When Cu3AgGa2Al2Te8 (space group C2) is calculated with DFT (r2SCAN), the computed E_gap is 0.48 eV.
We ran DFT (r2SCAN) on rhombohedral Zn₆S₅Se (space group R3m) and found that its hole effective mass (harmonic mean over directions) is 0.457 m_e.
When triclinic Pd₃P₂O₈ (space group P1̄) is calculated with DFT (r2SCAN), the formation enthalpy is -1.44 eV atom⁻¹.
When monoclinic TiVB₂ (space group P2₁/c) is calculated with DFT-LDA, the mean density of states in a window of roughly ±0.4 eV centred on EF is 0.441 states/eV per atom.